Computed values

When ion-pair production in the gas phase (e + PHF → PH⁺ + F⁻ + e) is calculated with r2SCAN-D4//ωB97X-D3(BJ) (remark: not checked against measurements), the E_th (thermochemical, 0 K) is 11.78 eV. When an interstitial H atom in cubic CeO₂ is calculated with r2SCAN meta-GGA, the number of unpaired spins in charge state +1 is 0.0, the number of unpaired spins in charge state 0 is 1 and the number of unpaired spins in charge state -1 is 0.0. When the reaction HCOOH* → HCO* + OH* on Ru(0001) precovered with 1.3 (EtCp) per nm² (lateral cell area: 1.59 nm²) is calculated with rev-vdW-DF2 (remark: this method missed its lab check on clean surfaces' barriers; the clean surface's cell may differ in width), the ΔΔE_TS (covered − clean, each vs. gas phase) is 0.01 eV. When the band of the bend of OH bonded to two Hf (the highest in wavenumber of 5 such; one mode per cell) at the reacting site after the step O-H* + HfBr4 → O-HfBr3* + HBr on hydroxyl-terminated monoclinic HfO₂(1̄11) with 2.3 terminal and 2.3 bridged OH per nm² (A_cell = 1.3 nm²) is calculated with r2SCAN+rVV10 (remark: not checked against measurements; the product may have lower forms), the infrared intensity I_⊥ (per cell, field perpendicular to the surface plane) is 0.7 km/mol. When the complex formed by a substitutional B dopant and an interstitial C atom in Si (lowest formation energy configuration for each q) is calculated with r2SCAN meta-GGA, the relaxation volume for q = +1, E_F at the VBM is -3.6 Å^3, the defect relaxation volume in charge state +1 at E_F = E_CBM is -6.4 Å^3, the dE_f/dε_∥ ((001) biaxial strain, tension positive, charge state +1, E_F = E_VBM) is 27 meV/%, the lowest slope of formation energy vs. tensile strain among defect orientations, uniaxial stress along [110], charge +1, Fermi level at the valence band maximum is -44 meV/% and the maximum strain derivative of the defect formation energy over orientations, uniaxial tension along [110], charge state +1, Fermi level at the VBM is 70 meV/%. When the anatase polymorph of TiO₂ with 2 Al and 2 Ta incorporated substitutionally at Ti sites for every 8 formula units (stress-free C222 structure, lowest-energy arrangement identified, parent anatase axes, a ≤ b) is calculated with GGA-PBEsol (remark: the same calculation in PBEsol on the r2SCAN+rVV10 structure missed its lab check), the aa component of the electronic dielectric tensor is 5.46, the ion-clamped dielectric constant along b is 5.46 and the ε_∞ along c is 5.19. We ran r2SCAN+rVV10 on MoO2Cl2 adsorbed on bare Pt(111) (1.07 nm² cell) (remark: its electronic state is in doubt; the adsorbed molecule has a nearly broken bond) and found that its supercell dipole moment change due to adsorption, positive when the positive end points to the vacuum is -0.10 e Å, its ΔWF upon adsorption is 0.18 eV, its ΔZPE for adsorption is 0.01 eV and its adsorption entropy from harmonic vibrational frequencies at 250 °C and 1 bar is -184 J/(mol K). When interstitial O in a non-crystalline In-Ga-Zn mixed oxide (In:Ga:Zn = 1:3:6 by moles of metal) (defect charge -1, one O–Ga bond (1.80 Å) and two O–Zn bonds (1.95, 1.97 Å)) is calculated with r2SCAN meta-GGA (remark: a learned potential made the glass; a lower form of another sort isn't counted), the AIM charge q(O) of that atom is -1.05 e. We ran PBEsol on HSE06 geometries on a vacancy of In in zinc-blende InP (F-43m) (charge 0, spin 1/2, about Cs symmetry, nucleus: P with 4 In at 2.54 to 2.62 Å, 6.15 Å from the atom with the most spin, mean of 2 alike) (remark: a lower, rearranged state exists; the state is in doubt) and found that its net spin within the atom's Voronoi cell is 0.031 electrons. When a Zn atom (neighbours O at 1.92, 1.95, 1.95 and 2.18 Å; nearest metal Zn at 2.84 Å; 3.42 Å from the defect) at an O vacancy (charge +2; the missing O was bonded to 4 Zn; nearest metals Zn at 2.3 Å, Zn at 2.7 Å, Zn at 2.8 Å, Zn at 3.4 Å and Zn at 3.7 Å) in amorphous Ga-Zn-O with Ga:Zn = 1:5 is calculated with r2SCAN meta-GGA (remark: not checked against measurements; a learned potential made the glass; without the cell's charged background, about 0.2 eV higher per unit of positive charge; with the core hole its sign may differ), the Zn 1s BE shift (initial state only) vs. mean Zn BE of the defect-free film is -0.12 eV and the initial-state zinc 1s core-electron binding energy minus that of the same atom without the defect is -1.24 eV. When CH₄* ⟶ CH₃* + H* at the Ni-terminated (100) facet of δ-phase Ni₂Si (lattice constants b < a < c) is calculated with r2SCAN+rVV10//rev-vdW-DF2 (remark: the same calculation in rev-vdW-DF2 missed its lab check), the E_a from the adsorbed reactant is 0.87 eV and the transition-state energy relative to the gas-phase reactant is 0.50 eV. When the reaction O-[C3H9Si]* + Hf(OtBu)4 → O-Hf(OtBu)3* + [C3H9Si]OtBu (Hf(OtBu)4 = tetrakis(tert-butoxo)hafnium) at a full inhibitor layer of (dimethylamino)trimethylsilane (bound by SiMe3(NMe2) + H* → SiC3H9* + C2H7N; 2.8 per nm²) on amorphous SiO₂ surface bearing 4.1 OH groups per nm² (surface cell area 1.45 nm², p = 10 Pa) is calculated with transition-state theory on ωB97M-V//r2SCAN+rVV10 (remark: not checked against measurements; one patch of a glass that a learned potential made; the slab has a lower form; with estimated vibrations), the log10 k_fwd (k_fwd in s⁻¹, adsorbed reactant) at 250 °C is -15.8. We ran HSE06-D3(BJ)//r2SCAN+rVV10 on the etch step (*NH)(*O)SiF2 + H2O(g) → (*NH)SiF2(OH) + *OH (H2O breaking the Si-O back bond; once the site has reacted with 1 HF) on a-Si₂N₂O slab carrying 1.7 NH₂, 3.4 OH and 3.4 NH per nm² of surface (at the Si that starts bonded to F at 1.58, F at 1.60, O at 1.62 and N at 1.68 Å, whose 1.62 Å bond breaks, 1.18 nm² cell) (remark: r2SCAN+rVV10 missed its lab check on barriers; a higher saddle may lie on the way; its edge-sharing tetrahedra may be unusually reactive; one patch of a glass that a learned potential made; one site of one small amorphous model; the surface is metastable, as it has a lower form) and found that its activation energy from the adsorbed state is 1.70 eV, its saddle-point energy relative to the separated-reactant asymptote is 1.22 eV and its reverse barrier is 1.06 eV. We ran r2SCAN+rVV10 on the band of the Al-O stretch of OH bonded to two Al (mixed with the motion of the slab's own bonds; one mode per cell) at the reacting site after the step O-H* + SiCl4 → O-SiCl3* + HCl on hydroxylated α-Al₂O₃(0001) (15.3 bridging OH/nm²) (A_cell = 1.4 nm²) (remark: not checked against measurements; the product may have lower forms; less sure, as it couples to atoms that were held) and found that its infrared intensity I_⊥ (per cell, field perpendicular to the surface plane) is 23 km/mol. We ran r2SCAN with HSE06 band edges on a substitutional Se impurity at the C site in 3C-SiC (F4̄3m) (using elemental reference phases for the atomic chemical potentials) (remark: not converged with the cell's size; not checked against measurements) and found that its defect formation energy E^f for a mid-gap Fermi level is 2.43 eV and its thermodynamically stable charge state at E_F = E_VBM + E_g/2 is 2 e. We ran ωB97M-V/SMD//B3LYP-D4 on the second reaction intermediate for cleavage of the Si–N bond in Si(NH₂)₂F-NHSiH₃ (silicon nitride cluster model) by OH⁻ in aqueous solution (2 further explicit waters, etchant at 1 mol/L, associative path; at this point: adduct) and found that its Si-N WBO (bond to leaving group) is 0.30, its IAO-derived charge of the silicon center is 1.81 e, its leaving N atom charge (IAO) is -0.95 e and its Wiberg bond index (WBI) for the new Si-O bond is 0.76. We ran r2SCAN+rVV10 on individual Ni atom on a substrate-free, vacancy-free h-BN single layer (at the relaxed adatom position) and found that its QTAIM charge of Ni is 0.16 e, its Hirshfeld magnetic moment of Ni is 0.01 μ_B, its total spin moment M_tot is 0 μ_B, its minimum Ni–N distance is 1.84 Å and its minimum Ni–B distance is 2.28 Å. We ran r2SCAN meta-GGA on a substitutional H on an O site in amorphous gallium zinc oxide (Ga/Zn = 5/1) (charge state -1, H bonded to Ga (1.54 Å), closest O 2.28 Å away from H) (remark: a learned potential made the glass; this method's wavenumbers just missed their lab check) and found that its maximum harmonic vibrational wavenumber of H is 2019 1/cm and its Bader atomic charge of H is -0.41 e. We ran optB88-vdW//rev-vdW-DF2 on atomic Si adsorbed on Mo/Si-terminated tetragonal MoSi2(110) (remark: the same calculation in rev-vdW-DF2 missed its lab check) and found that its formation energy relative to SiH₄(g) and H₂(g) is -0.44 eV. When Sc₆Pb₅ (Ibam) (r²SCAN geometry, c < a < b setting) is calculated with r2SCAN + Boltzmann transport with a constant mean free path (remark: not checked against measurements), the relative resistivity change in a transverse magnetic field (orbital effect, averaged over three axes, B times mean free path of 100 T nm) is 4.5 %, the relative resistivity change in a transverse magnetic field (orbital effect, averaged over three axes, B times mean free path of 1000 T nm) is 97 %, the longitudinal orbital MR (three-axis average, field × mean free path = 100 T nm) is 1.9 % and the longitudinal orbital MR (three-axis average, field × mean free path = 1000 T nm) is 25 %. We ran ωB97X-D3(BJ) on gaseous VCl (name: vanadium monochloride) and found that its energy of zero-point vibrations is 0.025 eV and its harmonic wave number ν̃_harm is 403 1/cm. When Mg-doped wurtzite ZnO with Mg on 16.7% of cation sites (fully relaxed, single Zn₄₀Mg₈O₄₈ SQS, single domain) is calculated with r2SCAN+rVV10, the piezoelectric tensor component e33 at fixed internal coordinates is -0.59 C/m², the ion-relaxation contribution to e33 is 1.97 C/m² and the clamped-ion component C33 of the elastic tensor is 304 GPa. We ran HSE06 hybrid DFT on interstitial H in a non-crystalline In-Ga-Zn mixed oxide (In:Ga:Zn = 4:2:3 by moles of metal) (remark: a learned potential made the glass; not checked against measurements; the RPA puts such levels lower in energy) and found that its std. dev. over samples of the (+1/-1) CTL (lowest-energy site per charge state, hydride sites only at charge -1) is 0.19 eV. We ran scalar-relativistic r2SCAN on the Mg–P pair (neutral atoms, isolated) (lowest-lying electronic state obtained) and found that its excitation energy from the lowest to the next electron configuration found at 2.2 Å is 0.05 eV. When splitting of chemisorbed Hf(NH₂) into a hafnium adatom and adsorbed NH₂ on HfN(100) with a mixed hafnium/nitrogen termination is calculated with harmonic transition-state theory on rev-vdW-DF2 (remark: this method missed its lab check on barriers; the program warned about an electronic state), the log10 k_f(200 °C) in s⁻¹ is 0.0, the log10 k_f(300 °C) in s⁻¹ is 2.2, the log10 k_f(400 °C) in s⁻¹ is 3.8 and the log10(k_rev/s⁻¹) at 300 °C, per site at unit coverages is 11.5. When an O atom (bonded to 1 In, 1 Ga and 1 Zn; 2.95 Å from the defect) at an O vacancy (charge +2; the missing O was bonded to 2 In and 2 Zn; nearest metals In at 2.5 Å, Zn at 2.6 Å, Zn at 2.6 Å, Zn at 2.6 Å and In at 2.7 Å) in amorphous phase of In-Ga-Zn-O with 5:1:6 cation stoichiometry is calculated with HSE06 on r2SCAN geometries (remark: such values missed their lab check; a learned potential made the glass), the ¹⁷O quadrupolar coupling constant C_Q is 5.19 MHz. We ran DD-RSH-CAM on Fe on Al's site in zinc-blende AlAs (F-43m) (remark: less sure for a partly filled d or f shell; this method missed its lab check) and found that its charge-state transition level (0/1-) referenced to the VBM is 0.88 eV and its charge-state transition level (0/1-) under the CBM is 1.35 eV. We ran r2SCAN+rVV10 on Y_Te defect in a free-standing 2H-MoTe₂ monolayer and found that its equilibrium charge state at midgap is 0.00 e. When an O atom (bonded to 2 In and 1 Zn; 3.88 Å from the defect) at interstitial H (charge -1; as a hydroxyl; nearest metals In at 2.6 Å, In at 2.6 Å, Ga at 2.7 Å, Ga at 2.8 Å and In at 2.8 Å) in amorphous InGaZnO4 of low density (5.24 g/cm³) is calculated with r2SCAN meta-GGA (remark: not checked against measurements; a learned potential made the glass; metals trap two of the electrons, and in HSE06 such forms are almost never as stable as charge +1; without the cell's charged background, about 0.2 eV higher per unit of positive charge; with the core hole its sign may differ), the O 1s BE shift (initial state only) vs. mean O BE of the defect-free film is -0.81 eV and the initial-state oxygen 1s core-electron binding energy minus that of the same atom without the defect is -0.21 eV. When a Zn atom (with a share of the trapped electrons; neighbours O at 1.98, 2.00 and 2.13 Å; nearest metal Zn at 2.56 Å; 1.74 Å from the defect) at an O vacancy (charge 0; the missing O was bonded to 4 Zn; nearest metals Zn at 1.7 Å, Zn at 1.9 Å, Zn at 2.1 Å, Zn at 2.8 Å and Zn at 2.9 Å) in amorphous In-Zn-O with In:Zn = 1:5 is calculated with r2SCAN ΔSCF (remark: not checked against measurements; a learned potential made the glass; it may ionize in a larger cell), the ΔE_B(Zn 2p) with respect to the pristine-film Zn average is -0.34 eV. We ran PBEsol ΔSCF on r2SCAN+rVV10 geometries on an F atom (bonded to 3 Mo of the surface) of the adsorbed product of the step WF6 → WF5* + F* on O-covered Mo(110) (0.50 ML, threefold sites, 2×1) (coverage 0.89 × 10¹⁴ cm⁻²) (remark: not checked against measurements; the product may have lower forms) and found that its BE(F 1s) + Φ(adsorbate-free surface) − BE(F 1s, F bonded to W in WF₆ gas) is -3.72 eV. When interstitial La (Laᵢ) diffusion in monoclinic ZrO₂ (path: the lowest for long-range travel along one line, charge +3) is calculated with GGA-PBEsol (remark: not checked against measurements), the migration energy ΔE_m is 1.79 eV.